Formula; Space group; Functional; Result
AgCuIn2S4; I-42m, No. 121; r²SCAN; formation energy -0.62 eV/atom
Sc4AgAuHgAl; C2/m, No. 12; r²SCAN; volume 20.1 Å³/atom
Ti3TaNb2GeSi2; Amm2; r²SCAN; volume 16.0 Å³/atom
Sb4S2SeTe3; Cm; rVV10; "lattice constant a 19.68 Å; lattice constant b 4.207 Å; lattice constant c 7.325 Å; density 5.589 g/cm³; mean distance to the nearest neighbour 2.897 Å; β of the conventional cell 97.21 °"